Computed values

Calculations on Zn₂Y₃Si₃ (space group Cmcm, No. 63) with DFT (r2SCAN) yield an Y 4d projected DOS at the Fermi level (states/eV per Y atom) of 0.89, a Zn 3d projected DOS at the Fermi level (states/eV per Zn atom) of 0.019 and a Si 3p projected DOS at the Fermi level (states/eV per Si atom) of 0.17.

Calculations on Cu₂Ir (space group C2/m, No. 12) with DFT (r2SCAN) yield a mean Bader charge on iridium atoms of -0.27 e and a mean Bader charge on copper atoms of 0.14 e.

With r2SCAN shifted to the HSE06 gap, we obtain for ReK₄O₄ (space group C2/m, No. 12) a refractive index at 589 nm for light polarized at 6° to a of 1.79, an index of refraction at 589 nm for light polarized 24° from the c-axis of 1.88 and an index of refraction at 10° to the b-axis for a wavelength of 589 nm of 1.94.

With DFT (r2SCAN), we obtain for DyHo2YN4 (space group P2/m) a hole effective mass along b of 0.48 mₑ, a hole mass 10° off the ab-plane normal of 0.50 mₑ and an effective hole mass along a direction 10° from the a axis of 0.51 mₑ.

With DFT (r2SCAN), we obtain for Li3InH6 (space group P21/c) an electron DOS effective mass of 1.3 mₑ, an electron effective density of states (Nc) at room temperature of 3.7e+19 per cm³, a gap to the next-higher conduction band of 0.21 eV, an effective hole mass of 2.1 mₑ, a density of states effective mass of holes of 4.5 mₑ and an effective DOS Nv (T = 300 K) of 2.4e+20 per cm³.

Calculations on Ca3Rh6As5 (space group Pmmn) with DFT (r2SCAN) yield a worst-axis ρ0λ of 52.1 ×10⁻¹⁶ Ω m².

With DFT (r2SCAN), we obtain for Y4Ni3Sn (space group Pmm2) a small-sphere absorption in water over the 400–700 nm range of 21 μm²/μm³ and a small-sphere absorption in water over the 700–1350 nm range of 5.5 μm²/μm³.

With r2SCAN shifted to the HSE06 gap, we obtain for Fe₃Ti₂As₂ (space group R3m, No. 160) a static index of refraction (electronic only) of 4.61, an optical permittivity ε_opt of 21.3, a RI at 589 nm of 6.92, a birefringence Δn at long wavelengths of 0.071, a birefringence at 589 nm of 0.225 and a direct optical absorption onset E_onset at 1 μm⁻¹ of 1.84 eV.

Calculations on Sn₃Pd₁₂Si (space group P4/mmm, No. 123) with DFT (r2SCAN) yield a NN Pd–Pd separation of 2.69 Å, a Pd–Si nearest-neighbor distance of 2.69 Å and a Pd–Sn nearest-neighbor distance of 2.81 Å.

Calculations on PbHgRb₂ (space group Cmcm, No. 63) with DFT (r2SCAN) yield a Hg–Pb nearest-neighbor distance of 2.86 Å and a Rb–Hg nearest-neighbor distance of 3.90 Å.

Calculations on K2Zn3O4 (space group C2/c) with DFT (r2SCAN) yield a K 3p electron count per atom (filled states) of 5.9, a mean energy of the filled potassium 3p states measured from the valence band edge of -13.01 eV, a Zn 3d electron count per atom (filled states) of 9.9, a mean energy of the filled zinc 3d states measured from the valence band edge of -4.80 eV, an O 2p electron count per atom (filled states) of 5.4 and a mean energy of the filled oxygen 2p states measured from the valence band edge of -2.30 eV.

Calculations on GaZnEu₂ (space group Fm3̄m, No. 225) with DFT (r2SCAN) yield a small-sphere absorption in water over the 400–700 nm range of 16 μm²/μm³ and a small-sphere absorption in water over the 700–1350 nm range of 6.8 μm²/μm³.

Calculations on Zn₆Pd₃Mg₂ (space group P1̄, No. 2) with DFT (r2SCAN) yield a DOS(EF) of 0.23 per eV per atom.

With DFT (r2SCAN), we obtain for MnCu₂SbS₄ (space group I4̄2m, No. 121) a shear modulus μ of 6.1 GPa, a Young's modulus (Y) of 17.8 GPa, a Poisson's ratio σ of 0.46, a density of 4.32 g/cm^3, a B of 66.1 GPa and a universal elastic anisotropy index of 4.6.

With r2SCAN+rVV10 shifted to the HSE06 gap, we obtain for CsCl2F (space group P4/mmm) an index of refraction at 589 nm for light polarized perpendicular to the c-axis of 1.51 and a c-axis refractive index at 589 nm of 2.25.

With DFT (r2SCAN), we obtain for CuAu-ordered InCuS₂ a Cu 3d electron count per atom (filled states) of 9.8, a mean energy of the filled copper 3d states measured from the valence band edge of -1.71 eV, an In 5s electron count per atom (filled states) of 1.0, a mean energy of the filled indium 5s states measured from the valence band edge of -7.21 eV, an In 5p electron count per atom (filled states) of 1.5 and a S 3p electron count per atom (filled states) of 4.8.

Calculations on MgNiRhO4 (space group Imma) with r2SCAN+U yield a magnetic moment at the Ni site of 1.56 μ_B and a magnetic moment at the Rh site of -0.42 μ_B.

Calculations on Hf₄ZnC₂Bi (space group P6̄m2, No. 187) with DFT (r2SCAN) yield a principal component of the electric field gradient at the zinc site of -12.3 ×10²¹ V/m², an electric field gradient asymmetry η at the zinc nucleus of 0.00, a magnitude of CQ(Zn) of 36.3 MHz, a highest Zn NQR frequency of 10.9 MHz, a principal component of the electric field gradient at the carbon site of 0.16 ×10²¹ V/m² and an electric field gradient asymmetry η at the carbon nucleus of 0.00.

Calculations on C₇H₇N₂O₈Pr (space group P1̄, No. 2) with r2SCAN+rVV10 (remark: 4f levels left out) yield a rate of change of the band gap with pressure of 31.6 meV/GPa, a computed band-gap deformation potential dE_g/d ln V of -0.81 eV, a computed direct band gap deformation potential ∂Eg,dir/∂ln V of -0.80 eV and a B of 25.7 GPa.

Calculations on Zn₅Au₄La₂ (space group Fmmm, No. 69) with DFT (r2SCAN) yield a stiffness coefficient c11 of 146 GPa, a stiffness coefficient c12 of 75.9 GPa, a stiffness coefficient c13 of 76.4 GPa, a stiffness coefficient c22 of 129 GPa, a stiffness coefficient c23 of 72.4 GPa and a stiffness coefficient c33 of 152 GPa.

Calculations on CaTiS₃O₁₂ (space group R3c, No. 161) with DFT (r2SCAN) yield a principal component of the electric field gradient at the calcium site of 2.01 ×10²¹ V/m², an electric field gradient asymmetry η at the calcium nucleus of 0.00, a magnitude of CQ(Ca) of 1.98 MHz, a highest Ca NQR frequency of 0.425 MHz, a principal component of the electric field gradient at the titanium site of -0.94 ×10²¹ V/m² and an electric field gradient asymmetry η at the titanium nucleus of 0.00.

Calculations on AcFeIrO6 (space group P312) with r2SCAN+U yield an electron effective mass m* of 1.10 mₑ.

With r2SCAN+U shifted to the HSE06 gap, we obtain for TiF₃ (space group Cmmm, No. 65) an index of refraction along a at a wavelength of 589 nm of 1.53, a refractive index along the b axis at 589 nm of 1.53 and a c-axis refractive index at 589 nm of 1.50.

Calculations on ZnTb₂BaO₅ (space group Pnma, No. 62) with DFT (r2SCAN) yield a B of 139 GPa.

With r2SCAN+U, we obtain for NiV2O4(SeO3)2 (space group P-1) a rate of change of the band gap with pressure of -12.4 meV/GPa, a computed band-gap deformation potential dE_g/d ln V of 0.82 eV, a computed direct band gap deformation potential ∂Eg,dir/∂ln V of 0.36 eV, a volume scaling exponent of the magnetic moment of 0.00 and a B of 66.4 GPa.

With r2SCAN+rVV10, we obtain for PaAgSe₃ (space group C2/m, No. 12) an Ag–Se nearest-neighbor distance of 2.73 Å and a Pa–Se nearest-neighbor distance of 2.77 Å.

With DFT (r2SCAN), we obtain for La2PdSn2 (space group C2/m) a total spin magnetic moment with spin-orbit coupling of 0.18 μB per formula unit.

Calculations on Sr3Sn2As4 (space group C2/c) with r2SCAN+rVV10 yield a Sn 5s electron count per atom (filled states) of 1.3, a mean energy of the filled tin 5s states measured from the valence band edge of -8.00 eV, a Sn 5p electron count per atom (filled states) of 2.5, an As 4s electron count per atom (filled states) of 1.7, a mean energy of the filled arsenic 4s states measured from the valence band edge of -10.15 eV and an As 4p electron count per atom (filled states) of 4.3.

With r2SCAN+rVV10, we obtain for C₁₈H₂₀MnN₄O₈ (space group P1̄, No. 2) a ΔE to next VB (same spin) of 0.17 eV and an energy spacing ΔE between the α- and β-spin valence-band tops of 2.23 eV.

With DFT (r2SCAN), we obtain for Zn₂AgBa (space group Cmcm, No. 63) a small-sphere absorption in water over the 400–700 nm range of 22 μm²/μm³ and a small-sphere absorption in water over the 700–1350 nm range of 5.7 μm²/μm³.

With DFT (r2SCAN), we obtain for Pd₆MnSb₂ (space group C2/m, No. 12) a mean Bader charge on manganese atoms of 0.93 e, a mean Bader charge on palladium atoms of -0.31 e and a mean Bader charge on antimony atoms of 0.47 e.

With DFT (r2SCAN), we obtain for Ga₂Zn₃Ni₄ (space group C2/m, No. 12) a small-sphere absorption in water over the 400–700 nm range of 21 μm²/μm³ and a small-sphere absorption in water over the 700–1350 nm range of 6.1 μm²/μm³.